| Compound | Symmetry | Functional | Surface enhancement of the magnetic moment of the most magnetic element [μ_B] |
|---|---|---|---|
| tetragonal TiFeCo2Sb2 | P-4m2 | the study of a magnetic slab (r²SCAN) | -0.04 |